{"compound": "N loss from adsorbed MoN(PF3)3 to give Mo(PF3)3* and N* on β-Mo2N(001) with Mo/N termination", "method": "rev-vdW-DF2", "stretched Mo-N bond length in the TS geometry (bond breaking) [Å]": 2.78, "magnitude of the imaginary vibrational wavenumber at the saddle point, slab kept rigid [1/cm]": 52, "net atomic Bader charges summed over the adsorbate in the transition state [e]": -1.55, "zero-point energy correction to the forward activation energy [eV]": -0.01}